Computed values

| compound | space group | case | functional | result |
|---|---|---|---|---|
| monoclinic NiFeAl$_2$S$_5$ | P2/m | - | r2SCAN+rVV10 | atomic volume 17 A^3/atom |
| orthorhombic CoPd$_2$Te$_2$ | Ibam | - | PBEsol | K$_0$ 125 GPa |
| tetragonal ScSbF$_6$ | P4$_2$/mcm | - | r2SCAN+rVV10 | net magnetic moment μ 0.0 μB/atom |
| mullite-type Bi$_2$Fe$_4$O$_9$ | - | (100) surface | r2SCAN+U | specific surface energy 0.9 J/m² |